transition-state theory on RPBE//r2SCAN+rVV10 gives the etch step (*Ge)2(*GeH)Ge(OH) + H2O(g) → (*Ge)2Ge(OH)2 + *GeH2 (H2O breaking the Ge-Ge dimer bond) on Ge(100)-2×1 with the dangling bond of every dimer atom saturated by one H (lateral cell size: 1.28 nm²) (remark: r2SCAN+rVV10 missed its lab check on barriers) a log10 of the rate of crossing the barrier in s⁻¹ (from the gas at 1 Torr, per free site, 25 °C) of -18.2, a log10 of the rate of crossing the barrier in s⁻¹ (from the gas at 1 Torr, per free site, 250 °C) of -9.4 and a log10 of the rate of crossing the barrier in s⁻¹ (from the gas at 1 Torr, per free site, 600 °C) of -4.6. DFT-r2SCAN predicts that Br at an interstitial site (Br_i) in zinc-blende ZnS (most stable configuration on the diffusion path) (remark: not checked against measurements) has a lowest principal value of the elastic dipole (positive if it expands the crystal) (charge +1, Fermi level at the valence band top) of 12.6 eV, a middle principal value of the elastic dipole (positive if it expands the crystal) (charge +1, Fermi level at the valence band top) of 15.7 eV and a highest principal value of the elastic dipole (positive if it expands the crystal) (charge +1, Fermi level at the valence band top) of 23.4 eV. r2SCAN+rVV10 on rev-vdW-DF2 geometries gives an ordered monolayer of the carboxylic acid C12H22O2 (R-COOH → RCOO* + ½ H2, R = undec-10-enyl) on uncoated RuAl(110) substrate (molecular coverage 5.32 nm⁻², 2 per periodic cell) (remark: not checked against measurements; r2SCAN+rVV10's magnetism here may be an artefact) a reaction energy per molecule (from the uncoated surface and the gas, negative if favourable) of -2.29 eV and a work function of the uncoated surface of 4.81 eV. DFT-r2SCAN predicts that an O atom (bonded to 4 Zn; 2.51 Å from the defect) at an O vacancy with one H 2.8 Å away (charge -1; as H on metal; the missing O was bonded to 1 Ga and 2 Zn; the metals nearest to the vacant site are Zn at 1.5 Å, Ga at 1.6 Å, Zn at 1.9 Å, Zn at 3.2 Å and Zn at 3.5 Å) in amorphous GaZnO_x (Ga/Zn = 1/5) (remark: not checked against measurements; a learned potential made the glass; metals trap two of the electrons, and in HSE06 such forms are almost never as stable as charge +1; without the cell's charged background, about 0.2 eV higher per unit of positive charge; with the core hole its sign may differ) has an initial-state O 1s binding-energy shift (relative to its element's mean in the defect-free film) of -0.29 eV and an initial-state O 1s binding-energy shift (relative to the same atom without the defect) of 0.17 eV. DFT-HSE06 gives a Hf–vacancy defect pair (Hf_Al–V_O) in α-Al2O3 (space group R-3c, no. 167) (charge -2, spin 1/2, about C1 symmetry, nucleus: Al with 3 O at 1.78 to 1.88 Å, 2.57 Å from the atom with the most spin) a quadrupole coupling eQVzz/h of ²⁷Al of -15.0 MHz, a field-gradient asymmetry η of 0.59, a net spin on the atom (in its Voronoi cell) of 0.052 electrons, a net s spin on the atom (in its PAW sphere) of 0.011 electrons, a net p spin on the atom (in its PAW sphere) of 0.009 electrons and a net d spin on the atom (in its PAW sphere) of 0.003 electrons. binary-encounter-Bethe (BEB) theory on G0W0 levels//ωB97X-D3(BJ) gives gaseous InMe2(NHMe) (name: dimethyl(methylamido)indium) (remark: not checked against measurements) a total electron-impact ionization cross section at 10 eV of 0.391 Å², a total electron-impact ionization cross section at 12 eV of 1.23 Å², a total electron-impact ionization cross section at 15 eV of 2.99 Å², a total electron-impact ionization cross section at 20 eV of 6.79 Å², a total electron-impact ionization cross section at 30 eV of 12.1 Å² and a total electron-impact ionization cross section at 50 eV of 16.4 Å². DD-PBE0 predicts that a N2 molecule at an interstitial site in amorphous InGaZnO with an In:Ga:Zn ratio of 1:1:4 (mean over sites beside voids) (remark: a learned potential made the glass; not checked against measurements; a lower hop is often missed; one hop doesn't show how mobile it is) has a lowest single-hop barrier (charge 0, N2 moves to another place) of 1.78 eV. HSE06 on r2SCAN geometries predicts that an O atom (bonded to 1 In and 2 Ga; 3.05 Å from the defect) at an O vacancy (charge +2; the missing O was bonded to 3 In and 1 Ga; nearest metals In at 2.3 Å, In at 2.3 Å, Ga at 2.5 Å, In at 2.9 Å and Ga at 3.6 Å) in amorphous InGaO_x (In/Ga = 1/2) (remark: such values missed their lab check; a learned potential made the glass; includes a lasting rearrangement of the glass) has a quadrupole coupling C_Q of ¹⁷O of 5.67 MHz. r2SCAN+rVV10 on rev-vdW-DF2 geometries gives an ordered monolayer of the thiol C4H10S (R-SH → RS* + H*, R = butyl, H* on a surface anion) on bare hexagonal La2O3(0001) (4.99 molecules per nm², 2 per cell) (remark: this kind of calculation missed its lab check; such changes were mostly too negative; includes a rearrangement of the surface) a change in work function on coating (the step in the vacuum level, with no band bending) of 0.02 eV. DFT-HSE06 predicts that Ti at an interstitial site (Ti_i) in MgZnSe2 (space group P-4m2, no. 115) (chemically ordered alloy) (remark: a lower state may be missing; less sure for a partly filled d or f shell; the host's gap may be too narrow; this method missed its lab check) has a transition level above valence band (+2/+1) of 1.89 eV and a transition level below conduction band (+2/+1) of 1.06 eV. ωB97M-V//r2SCAN+rVV10 predicts that SiMe3(NHSiMe3) adsorbed on α-cristobalite SiO2(101) with 4.9 F per nm² (coverage 0.61 per nm², intact) (remark: not checked against measurements) has an adsorption energy (negative if bound) of -0.63 eV. r2SCAN+rVV10//rev-vdW-DF2 predicts that the reaction MoH(NH3)Cp2* → Mo(NH3)Cp2* + H* on Mo/N-terminated β-Mo2N(001) (remark: this method puts whole depositions too far uphill; an adsorbate's ring lies on the surface, and has nearly left its metal) has a reaction energy (each species adsorbed separately) of 0.05 eV.